Computed values

Calculations on MgBeSi2P4 (space group I-4, no. 82) with DFT (PBEsol) (remark: doubtful) yield a static permittivity of 11.4. With r2SCAN meta-GGA, we obtain for AgAlSnTe3S (space group P1, no. 1) a static permittivity of 11.4. With r2SCAN+D3(BJ), we obtain for BaSr5O6 (space group P-62m, no. 189) a static permittivity of 14.4. Calculations on Al3GaP2As2 (space group Amm2, no. 38) (+1.6% uniaxial deformation along [100]) with r2SCAN meta-GGA yield a static permittivity of 10.6. With r2SCAN meta-GGA, we obtain for Mg3Zn3SSe2Te3 (space group Pm, no. 6) a static permittivity of 8.7. With DFT (PBEsol), we obtain for YSc2InN4 (space group Cmmm, no. 65) (remark: doubtful) a static permittivity of 116.6. Calculations on BaSrMgAs2 (space group Cmc21, no. 36) (pressurized to 2 GPa) with r2SCAN meta-GGA yield a static permittivity of 14.5. Calculations on ScGa5N6 (space group Cm) with DFT (PBEsol) yield a static permittivity of 11.2.